Computed values

## HgRb2GeSe4 (001) surface (space group I-42m), 13.8 Å thick layer
r²SCAN+D3(BJ)+SOC results
remark: doubtful: it includes the strain energy of another functional's geometry
surface energy: 0.7 J/m2

## Al5Mn2Sc (100) surface (space group I4/mmm), 3.9 Å thick layer
DFT-r2SCAN results
surface energy: 1.6 J/m2

## AgW7 (100) surface (space group Cmmm), 7.9 Å thick layer
PET-OMat-S (machine-learned potential) results
surface energy: 3.2 J/m2

## NiGe2 (111) surface (space group Fm-3m), 13.1 Å thick layer
MACE-MPA-0 (machine-learned potential) results
surface energy: 0.7 J/m2

## Ir3Mn (111) surface (space group Pm-3m), 6.5 Å thick layer
DFT-PBEsol results
surface energy: 2.7 J/m2

## Ni2HfSi2 (100) surface (space group I4/mmm), 7.4 Å thick layer
DFT-r2SCAN results
surface energy: 2.5 J/m2

## NiSi2P3 (100) surface (space group Imm2), 5.2 Å thick layer
DFT (LDA) results
remark: doubtful: it includes the strain energy of another functional's geometry
surface energy: 1.2 J/m2

## GaAl4PAs4 (space group Imm2), (100) surface, 8.0 Å film
DFT (LDA) results
remark: doubtful: it includes the strain energy of another functional's geometry
surface energy: 0.9 J/m2

## InCuAg2Se4 (100) surface (space group I-42m), 14.2 Å thick layer
r²SCAN+SOC results
remark: doubtful: it includes the strain energy of another functional's geometry
surface energy: 0.3 J/m2

## CoRuZrHf (110) surface (space group F-43m), 6.7 Å thick layer
PET-OMat-S (machine-learned potential) results
surface energy: 1.7 J/m2

## VMnYSi2 (100) surface (space group I-4m2), 5.7 Å thick layer
DFT-PBEsol results
remark: doubtful
surface energy: 2.3 J/m2

## FeBaSi3 (100) surface (space group I4mm), 8.5 Å thick layer
DFT-HSE06 results
remark: doubtful: it includes the strain energy of another functional's geometry
surface energy: -0.2 J/m2

## GaAuZr4 (101) surface (space group P4/mcc), 8.4 Å thick layer
PET-OMat-S (machine-learned potential) results
surface energy: 1.5 J/m2

## Mg3Ag3Zn2 (space group Immm), (100) surface, 6.7 Å film
DFT-PBEsol results
surface energy: 1.1 J/m2

## AlPd3Sc2 (10-10) surface (space group P-3m1), 3.9 Å thick layer
DFT-r2SCAN results
surface energy: 1.5 J/m2

## IrThSi3 (100) surface (space group I4mm), 6.4 Å thick layer
DFT-PBEsol results
surface energy: 1.6 J/m2

## Mg3N2 (space group P63/mmc), (10-10) surface, 6.0 Å film
DFT-PBEsol results
surface energy: 1.3 J/m2

## Ta2SnO6 (space group C2/m), (010) surface, 3.8 Å film
DFT-r2SCAN results
surface energy: 0.6 J/m2

## BiCuSr (11-20) surface (space group P6_3/mmc), 4.6 Å thick layer
DFT (LDA) results
remark: doubtful: it includes the strain energy of another functional's geometry
surface energy: 0.8 J/m2

## AuCuRb2Cl2Br4 (100) surface (space group I4/mmm), 7.4 Å thick layer
HISS results
remark: doubtful: it includes the strain energy of another functional's geometry
surface energy: 0.1 J/m2

## Mn3Cu4Ge2 (space group P-62m), (10-10) surface, 12.0 Å film
DFT-PBEsol results
surface energy: 1.5 J/m2

## Cd3PbS4 (010) surface (space group Cm), 10.5 Å thick layer
PET-OMAD-S (machine-learned potential) results
surface energy: 0.3 J/m2

## IrK2Br6 (001) surface (space group C2/m), 11.9 Å thick layer
DFT-HSE06 results
remark: doubtful: it includes the strain energy of another functional's geometry
surface energy: 0.1 J/m2

## Mg2ScPd (space group F-43m), (110) surface, 7.1 Å film
PET-OMat-S (machine-learned potential) results
surface energy: 0.9 J/m2